DFT results

[vdW-DF2] CaAu2Al(100) slab (space group Pnma), 3.7 Å film (remark: doubtful): density of states within about 0.2 eV of the Fermi level = 0.545 states/eV per atom
[HISS] Nb3Mo2Ru(010) slab (space group Cmmm), 20.2 Å film: density of states within about 0.2 eV of the Fermi level = 0.465 states/eV per atom
[HSE] NbCuAl(100) slab (space group I4mm), 8.6 Å film: density of states within about 0.2 eV of the Fermi level = 0.194 states/eV per atom
[GGA-PBEsol] Cu8Se (space group I4/mmm): density of states within about 0.2 eV of the Fermi level = 0.320 states/eV per atom, shear modulus (Hill average) = 43.55 GPa, Young's modulus (Hill average) = 118.9 GPa, elastic constant C11 = 201.3 GPa, elastic constant C12 = 104.9 GPa, elastic constant C13 = 130.9 GPa
[HSE] La2RhSe(11-20) slab (space group R-3m), 4.1 Å film: density of states within about 0.2 eV of the Fermi level = 0.474 states/eV per atom
[r²SCAN] Y2ZrIr3(10-10) slab (space group P63/mmc), 4.9 Å film: density of states within about 0.2 eV of the Fermi level = 0.960 states/eV per atom
[r²SCAN] TiRh2Si(100) slab (space group I4/mmm), 3.9 Å film: density of states within about 0.2 eV of the Fermi level = 0.850 states/eV per atom
[GGA-PBEsol] CaLaInGa (space group F-43m), (110) surface, 8.0 Å film: density of states within about 0.2 eV of the Fermi level = 0.739 states/eV per atom
[GGA-PBEsol] Mg4Cu2Zn (space group R-3m): density of states within about 0.2 eV of the Fermi level = 0.296 states/eV per atom
[mBEEF] Y3NiIn3Sn2 (space group P-62m): density of states within about 0.2 eV of the Fermi level = 0.532 states/eV per atom
[DFT-LDA] MoNiB2(010) slab (space group P21/m), 9.1 Å film: density of states within about 0.2 eV of the Fermi level = 0.389 states/eV per atom
[r²SCAN] Hf4AlP (space group I422), (100) surface, 9.8 Å film: density of states within about 0.2 eV of the Fermi level = 0.581 states/eV per atom
[r²SCAN+SOC] V4Pt5Au (space group P4/mmm), (110) surface, 7.6 Å film: density of states within about 0.2 eV of the Fermi level = 1.114 states/eV per atom
[r²SCAN+D3(BJ)-ATM] TaAu5 (space group C2/m), (110) surface, 8.3 Å film: density of states within about 0.2 eV of the Fermi level = 0.480 states/eV per atom
[GGA-PBEsol] Zr6PtPd(100) slab (space group I4/mmm), 9.3 Å film: density of states within about 0.2 eV of the Fermi level = 1.050 states/eV per atom
[HSE] Mg2Pd4In3(11-20) slab (space group P-3m1), 4.5 Å film (remark: doubtful): density of states within about 0.2 eV of the Fermi level = 0.398 states/eV per atom
[HSE] ScPd6Ga2(010) slab (space group C2/m), 4.5 Å film: density of states within about 0.2 eV of the Fermi level = 0.264 states/eV per atom
[DFT-LDA] NbAuAl(11-20) slab (space group P-6m2), 6.6 Å film: density of states within about 0.2 eV of the Fermi level = 0.917 states/eV per atom
[DFT-LDA] Ti2As, (001)-oriented film, about 14 Å thick, with Nb for the outermost Ti: density of states within about 0.2 eV of the Fermi level = 0.657 states/eV per atom
[HSE] FePd6Au5(010) slab (space group Cmmm), 6.0 Å film (remark: doubtful): density of states within about 0.2 eV of the Fermi level = 0.275 states/eV per atom
[HSE] Mg4CuZn, (100)-oriented film, about 13 Å thick: density of states within about 0.2 eV of the Fermi level = 0.354 states/eV per atom
[HSE] Au2Al (space group Pnma), (100) surface, 6.8 Å film: density of states within about 0.2 eV of the Fermi level = 0.346 states/eV per atom
[GAM] Zr4Co(010) slab (space group Ibam), 12.6 Å film: density of states within about 0.2 eV of the Fermi level = 1.290 states/eV per atom
[HSEsol+SOC] MgTaRh2(110) slab (space group P4/mmm), 6.4 Å film: density of states within about 0.2 eV of the Fermi level = 0.576 states/eV per atom